Calculated properties

* D019 WCo₃ (No. 194), (0001) in-plane biaxial strain of +2.4%: HSE06 (remark: doubtful) strain energy 15.93 meV atom⁻¹, mean in-plane normal stress in the tension-positive convention 3.300 GPa
* rhombohedral LaGaO3 (R-3c), +1.8% shear strain between [0001] and [1-100]: PET-MAD-S 1.6 (machine-learned potential) strain energy 0.786 meV atom⁻¹, shearing stress 1.214 GPa
* K₃TeO₃F₃ (No. 146), (0001) in-plane biaxial strain of +3%: SevenNet-l3i5+D3(BJ) (machine-learned potential) strain energy 6.091 meV atom⁻¹, mean in-plane normal stress in the tension-positive convention 1.839 GPa
* HfSiO4 (I41/amd), -1% biaxial strain in the (001) plane: PBEsol strain energy 3.011 meV atom⁻¹, mean in-plane normal stress in the tension-positive convention -4.302 GPa
* SiO₂ (No. 9), (001) in-plane biaxial strain of +0.75%: r2SCAN strain energy 0.078 meV atom⁻¹, mean in-plane normal stress in the tension-positive convention 0.452 GPa
* LuMn₆Se₈ (No. 225), ε = +2% along [111], all other strain components zero: PET-OMat-S (machine-learned potential) (remark: not the ground state) strain energy 1.880 meV atom⁻¹, longitudinal stress in uniaxial tension (+) or compression (−) 0.954 GPa
* TaV5Rh2 (P-4m2), +2% biaxial strain in the (001) plane: PBEsol strain energy 15.63 meV atom⁻¹, mean in-plane normal stress in the tension-positive convention 9.041 GPa
* In5Ga2PSb6 (R3m), +2% biaxial strain in the (0001) plane, other dimensions held: vdW-DF2 strain energy 6.256 meV atom⁻¹, mean in-plane normal stress in the tension-positive convention 1.334 GPa
* ZrIr2Au (P4/mmm), +1% uniaxial strain along [001]: PET-OMAD-S (machine-learned potential) strain energy 1.234 meV atom⁻¹, longitudinal stress in uniaxial tension (+) or compression (−) 2.538 GPa
* wakefieldite (YVO₄), (100) in-plane biaxial strain of +1%: PET-OMat-S (machine-learned potential) strain energy 2.410 meV atom⁻¹, mean in-plane normal stress in the tension-positive convention 2.752 GPa
* SrAg₃Al₂ (No. 191), ε = +3% along [0001], all other strain components zero: HSE06 (remark: doubtful) strain energy 8.618 meV atom⁻¹
* SrBi₂O₄ (No. 12), (100) in-plane biaxial strain of -1%: r2SCAN+D3(BJ) strain energy 1.297 meV atom⁻¹, mean in-plane normal stress in the tension-positive convention -0.920 GPa
* FrAgSnCl₂F₄ (No. 5), (001) in-plane biaxial strain of +1.6%: r2SCAN+rVV10 strain energy 1.226 meV atom⁻¹, mean in-plane normal stress in the tension-positive convention 0.484 GPa
* Sr6AgIn (I4/mmm), +1.5% uniaxial strain along [110], other dimensions held: MACE-MPA-0 (machine-learned potential) strain energy 0.948 meV atom⁻¹, longitudinal stress in uniaxial tension (+) or compression (−) 0.457 GPa
* SO₃ (No. 14), applied [001]–[010] shear of +2.25%: PET-OMat-S+D3(BJ) (machine-learned potential) strain energy 0.246 meV atom⁻¹, shearing stress 0.197 GPa
* Li₆TaBiO₈ (No. 42), ε = -3% along [010], all other strain components zero: r2SCAN strain energy 5.259 meV atom⁻¹, longitudinal stress in uniaxial tension (+) or compression (−) -5.952 GPa
* AgAlGeS4 (I-4), -2% uniaxial strain along [001]: PET-OMAD-S+D3(BJ) (machine-learned potential) strain energy 0.703 meV atom⁻¹, longitudinal stress in uniaxial tension (+) or compression (−) -0.523 GPa
* PtHgF₆ (No. 148), uniaxially strained by +0.8% along [0001]: SevenNet-0 (machine-learned potential) strain energy 0.075 meV atom⁻¹, longitudinal stress in uniaxial tension (+) or compression (−) 0.205 GPa
* delafossite ScCuO₂ (No. 166), (0001) in-plane biaxial strain of +4.5%: CHGNet 0.3.0 (machine-learned potential) strain energy 27.47 meV atom⁻¹, mean in-plane normal stress in the tension-positive convention 7.225 GPa
* huanzalaite (MgWO₄), ε = -1.5% along [010], all other strain components zero: PET-OMAD-S+D3(BJ) (machine-learned potential) strain energy 1.739 meV atom⁻¹, longitudinal stress in uniaxial tension (+) or compression (−) -3.561 GPa
* Li₂Ba₂BiSb (No. 74), (001) in-plane biaxial strain of +2%: PBEsol strain energy 4.225 meV atom⁻¹, mean in-plane normal stress in the tension-positive convention 1.155 GPa
* MnTiF₆ (No. 2), (010) in-plane biaxial strain of -1%: PET-OMat-S (machine-learned potential) strain energy 0.422 meV atom⁻¹, mean in-plane normal stress in the tension-positive convention -0.468 GPa
* Mg₂CdHgTe₄ (No. 82), (001) in-plane biaxial strain of +1.5%: PET-OMat-S (machine-learned potential) strain energy 1.611 meV atom⁻¹, mean in-plane normal stress in the tension-positive convention 0.486 GPa
* GaIn5As3Sb3 (Pmm2), +2.4% uniaxial strain along [100]: PET-OMat-S (machine-learned potential) strain energy 3.274 meV atom⁻¹, longitudinal stress in uniaxial tension (+) or compression (−) 1.369 GPa